Computed values

Q: What does r2SCAN+rVV10 give for a surface Ir atom (bonded to 9 Ir, and to N of the adsorbate; 1.1 Å below the adsorbate-free surface's top heavy atom) beside intact adsorbed NMe3 on Ir(111)-(2×2) with 0.25 ML of O in fcc sites (adsorbed at a surface density of 0.98 × 10¹⁴ per cm²)?
A: The Ir-Ir bond length (min) is 2.72 Å, the d_max(Ir–Ir) is 2.82 Å and the iridium–nitrogen bond distance to the adsorbate is 2.29 Å.